Simulation summary

When an isolated 0.85 nm thick (110) slab of AlIr (Pm-3m) (4 atomic layers, 300 K, current along [001]) is calculated with RPBE on rescaled r2SCAN geometries (remark: not checked against measurements), the Sharvin conductance per width GSh/W at a Fermi-level offset of -0.2 eV is 10.9 G₀/nm, the Sharvin conductance per width GSh/W at a Fermi-level offset of -0.1 eV is 9.87 G₀/nm, the Sharvin conductance per width GSh/W at a Fermi-level offset of +0.1 eV is 8.43 G₀/nm and the Sharvin conductance per width GSh/W at a Fermi-level offset of +0.2 eV is 7.84 G₀/nm.

When Cl_S in a puckered GeS single layer without substrate is calculated with HSE06 hybrid DFT (remark: the same atoms are lower as another defect; such values missed their lab check), the charge-state transition level (1+/0) referenced to the VBM is 1.24 eV, the charge-state transition level (1+/0) under the CBM is 1.22 eV, the ε(+1/0) vs. vacuum is -4.35 eV, the charge-state transition level (0/1-) referenced to the VBM is 1.62 eV, the charge-state transition level (0/1-) under the CBM is 0.84 eV and the ε(0/-1) vs. vacuum is -3.97 eV.

We ran harmonic transition-state theory on optB88-vdW//rev-vdW-DF2 on CHNH2(a) → CHNH(a) + H(a) on the Ru(10-15) facet (remark: the same calculation in rev-vdW-DF2 missed its lab check on barriers) and found that its log10 kf(200 °C) in s⁻¹ is 6.2, its log10 kf(300 °C) in s⁻¹ is 7.4, its log10 kf(400 °C) in s⁻¹ is 8.2 and its log10 of the reverse rate coefficient in s⁻¹ per surface site at 300 °C, for unit coverages of the reacting species is 0.8.

We ran r2SCAN meta-GGA on Mo self-diffusion along the Σ7 (321)[-111] symmetric tilt grain boundary in bcc Mo (remark: this method missed its lab check) and found that its VFE of Mo is 1.64 eV and its Mo self-interstitial atom formation energy is 1.72 eV.

When a single gas-phase pair of neutral He and Co atoms (lowest electronic state found, head-on collision, by centre-of-mass energy) is calculated with scalar-relativistic CCSD(T) (remark: not checked against measurements), the apsis of the collision at 3 eV is 1.247 Å, the apsis of the collision at 10 eV is 0.975 Å, the apsis of the collision at 30 eV is 0.757 Å, the apsis of the collision at 100 eV is 0.530 Å, the apsis of the collision at 300 eV is 0.3623 Å and the apsis of the collision at 1000 eV is 0.2203 Å.

When the gas-phase reaction In(OH)3 → In(OH)2 + OH is calculated with r2SCAN-D4//PBE0-D3(BJ) (remark: not checked against measurements), the ΔH_diss(298 K) of the bond is 326.3 kJ/mol.

When InMe3 adsorbed on bare anatase TiO2(101) (coverage 0.86 per nm², intact) is calculated with r2SCAN+rVV10, the slab deformation energy is 0.19 eV, the E(adsorbate in adsorbed geometry) − E(relaxed free adsorbate) is 0.17 eV, the ΔE_int of the deformed adsorbate and slab is -1.56 eV and the ΔEc,nl on adsorption (nonlocal dispersion term) is -0.44 eV.

When adsorbed TaH(CH3)3Cl + adsorbed H → adsorbed Ta(CH3)3Cl + adsorbed H2 on Al-terminated Al3Ta(110) is calculated with harmonic transition-state theory on RPBE//rev-vdW-DF2 (remark: the saddle is only one stage's, and another may be higher; DFT didn't follow the whole path), the log10 k_fwd (s⁻¹ per site, unit coverages) at 200 °C is 3.6, the log10 k_fwd (s⁻¹ per site, unit coverages) at 300 °C is 5.3, the log10 k_fwd (s⁻¹ per site, unit coverages) at 400 °C is 6.5 and the log10 of the reverse rate coefficient in s⁻¹ per surface site at 300 °C, for unit coverages of the reacting species is 0.1.